Simulation summary

We ran r2SCAN+rVV10 on rev-vdW-DF2 geometries on an ordered monolayer of the carboxylic acid C12H25NO2 (R-COOH → RCOO* + ½ H2, R = 11-aminoundecyl) on pristine Au(111) (3.92 molecules per nm², 2 per cell) (remark: this kind of calculation missed its lab check; such changes were mostly too negative; without the herringbone reconstruction) and found that its work function difference (coated minus uncoated) is -0.30 eV.

We ran HSE on arsenic-site bromine in Ga₇AlAs₈ in F4̄3m, #216 (ordered-alloy host, Wyckoff position 16e, coordinated by 4 Ga atoms (mean bond length 2.46 Å), elemental reservoirs) (remark: not checked against measurements) and found that its ΔH_f (E_F = E_VBM + E_g/2) is 1.13 eV, its lowest-formation-energy charge state at midgap is 2 e, its defect formation energy of the +2 charge state for E_F at the valence band edge is -0.35 eV and its defect formation energy of the +1 charge state for E_F at the valence band edge is 1.01 eV.

We ran HSE06 on r2SCAN geometries on an O atom (neighbours In at 2.02 Å (which has 4 O), In at 2.09 Å (5 O), In at 2.12 Å (4 O); 3.28 Å from the defect) at interstitial H (charge -1; as H on metal; nearest metals In at 1.8 Å, In at 2.0 Å, Ga at 2.7 Å, In at 3.5 Å and In at 3.6 Å) in a-InGaO (In:Ga = 2:1) (remark: such values missed their lab check; a learned potential made the glass; usually not the lowest form at this charge; includes a lasting rearrangement of the glass) and found that its NQCC C_Q for ¹⁷O is 6.33 MHz and its asymmetry parameter η of the electric field gradient tensor is 0.41.

We ran HSE on a pair made of a Si-on-N antisite defect and an Al-on-Si substitution (SiN–AlSi) in beta-silicon nitride (charge +1, spin 1/2, on the N site with 3 Si at a mean 1.73 Å, about C1 symmetry, nucleus: Si with 4 N at 1.71 to 1.76 Å, 4.13 Å from the atom with the most spin) (remark: this charge is never the stable one; the isotropic part lacks core polarization) and found that its eigenvalue of A(²⁹Si) closest to zero is -12.3 MHz, its ²⁹Si principal hyperfine coupling constant (intermediate in magnitude) is -12.4 MHz and its ²⁹Si HF tensor principal value A_ii (largest in magnitude) is -17.3 MHz.

We ran ωB97X-D3(BJ) on the transition state of the gas-phase protolysis Si(CH3)(NH2)3 + NH3 → Si(NH2)4 + CH4 (singlet path) and found that its r(Si–C) for the bond being broken is 2.45 Å, its breaking-bond Si-C MBO is 0.51, its r(H–N) for the bond being broken is 1.16 Å, its breaking-bond H-N MBO is 0.59, its forming Si–N bond length is 1.87 Å and its Mayer bond order (MBO) of the Si–N bond being formed is 0.70.

When (CH3)3CNH2(ads) → CH3C(CH2)(CH3)NH2(ads) + H(ads) on Mo(110) at a NH precoverage of 10.7 nm⁻² (1.12 nm² cell) is calculated with harmonic transition-state theory on r2SCAN+rVV10//rev-vdW-DF2 (remark: the same calculation in rev-vdW-DF2 missed its lab check on clean surfaces' barriers; may be too fast, as any rise to the separated fragments isn't counted), the log10 of the forward rate constant in s⁻¹ at 200 °C is 0.5, the log10 of the forward rate constant in s⁻¹ at 300 °C is 2.5, the log10 of the forward rate constant in s⁻¹ at 400 °C is 3.9 and the log10 of the reactive sticking coefficient at 300 °C, neglecting site blocking by the layer is -8.9.

When the gas-phase protolysis Rh(CH2CHCH2)(CO)2 + CH3C(O)OH → Rh(CH3C(O)O)(CO)2 + CH3CHCH2 is calculated with ωB97X-D3(BJ), the ΔS_rxn at 298 K and 1 bar is 0.5 J/(mol K) and the vibrational zero-point term in Δ_rH is -1.8 kJ/mol.

When AlAs (F-43m) with 6.25% of the Al atoms replaced by Mg (1.4×10²¹ cm⁻³) (periodic array of neutral dopants, at the undoped r2SCAN lattice, no spin-orbit coupling) is calculated with LAK on r2SCAN geometries (remark: the same calculation in HSE06 missed its lab check), the hole optical mass from rigid-band filling of the pure host to the same carrier concentration is 0.593 m_e and the rigid-band unscreened plasma energy of the pristine host at equal hole density is 1.78 eV.

We ran rev-vdW-DF2 on Ru(cymene)(tmm) adsorbed on Ru(0001) precovered with 7.5 NH per nm² (1.59 nm² cell, cymene: p-cymene, tmm: trimethylenemethane) (remark: the layer has a lower arrangement that the search missed) and found that its net atoms-in-molecules (AIM) charge of the adsorbate is -0.04 e, its Δφ on adsorption is -0.08 eV and its upper end of the adsorbate's harmonic vibrational spectrum is 3109 1/cm.

When the 11 O atoms (those within 4 Å of the defect) at an O vacancy (charge +2; the missing O was bonded to 1 In and 3 Zn; nearest metals Zn at 2.2 Å, Zn at 2.2 Å, In at 2.6 Å, Zn at 2.6 Å and Zn at 3.5 Å) in a-InZnO (In:Zn = 1:3) is calculated with r²SCAN (remark: not checked against measurements; a learned potential made the glass; without the cell's charged background, about 0.2 eV higher per unit of positive charge), the mean O 1s ΔBE (initial state, same atoms, defective minus defect-free) is 0.26 eV.

When Pt adsorbed on free-standing monolayer 1T-ZrS2 is calculated with r2SCAN+rVV10 (remark: not checked against measurements), the ΔH_f(q = 0) vs fcc Pt is 1.13 eV.

We ran rev-vdW-DF2 on the band of the antisymmetric Hf-Cl stretch of Cl bonded to Hf (mixed with the motion of the slab's own bonds; one mode per cell) at the reacting site after the step HfCl3* → HfCl2* + Cl* (earlier: HfCl4 dissociates at its bond to Cl) on Si(100)-p(2×2) (clean, buckled dimers) (1.2 nm² cell) (remark: not checked against measurements; the product may have lower forms; less sure, as it couples to atoms that were held) and found that its infrared intensity I_⊥ (per cell, field perpendicular to the surface plane) is 7.2 km/mol.

When a pair made of a Zn-on-Al substitution and a Hf-on-Al substitution (ZnAl–HfAl) in wurtzite aluminum nitride (in its lowest form at each charge) is calculated with HSE (remark: its two charges lie on unlike sites or axes; not checked against measurements), the (0/−) CTL above the VBM is 5.37 eV, the pressure coefficient of ε(0/-1) − E_V is 11 meV/GPa and the rate of change with pressure of E_C − E_T for the (0/-1) level is 33 meV/GPa.

When a pair made of an O monovacancy and a Ti-on-Zr substitution (VO–TiZr) in m-zirconium oxide (charge -1, spin 1/2, on the O site with 3 Zr at a mean 2.09 Å, about C1 symmetry, nucleus: Zr with 6 O at 2.04 to 2.29 Å, 3.85 Å from the atom with the most spin) is calculated with DD-PBE0 on HSE06 geometries (remark: hardly checked against measurements for such a metal; the isotropic part lacks core polarization), the anisotropic component (A∥ − A_iso)/2 of the ⁹¹Zr hyperfine tensor is 3.74 MHz.

We ran LAK on r2SCAN geometries on an O atom (bonded to 3 Ga; 3.82 Å from the defect) at interstitial H (charge +1; as a hydroxyl; nearest metals Ga at 2.3 Å, In at 2.4 Å, Ga at 2.5 Å, In at 2.7 Å and Ga at 2.8 Å) in a-InGaO (In:Ga = 1:5) (remark: such values missed their lab check; a learned potential made the glass) and found that its NQCC C_Q for ¹⁷O is 5.20 MHz.

When the reaction SbH3(g) → SbH2* + H* (dissociative adsorption; SbH2 goes to the Sn atom and H to the Ge atom) at the two atoms of one dimer (bare Ge and bare Sn) on hydrogen-passivated (2×1) reconstruction of the germanium (001) surface, outside the reaction site (2.56 nm² cell) is calculated with rev-vdW-DF2//r2SCAN+rVV10 (remark: r2SCAN+rVV10 missed its lab check on barriers; one fragment hasn't reached its own site; other bonds change too), the reverse activation energy is 1.06 eV.